Calculated properties

ScGeSbTe4 [P2] was studied in DFT (LDA) (remark: doubtful: it includes the strain energy of another functional's geometry), where its total energy with respect to the F222-ordered phase equals 8.212 meV/atom.